Computed values

Al2Cu3CoHf2 (space group P3m1) by DFT-r2SCAN => volume dependence of the magnetic moment, ∂ln m/∂ln V 3.15, inverse volume compressibility 144 GPa
Al2Ru3Ta (space group P4/mmm) by DFT-r2SCAN => color coordinate L* 75, redness (a*) -2, color parameter b* -1, CIELAB chroma 2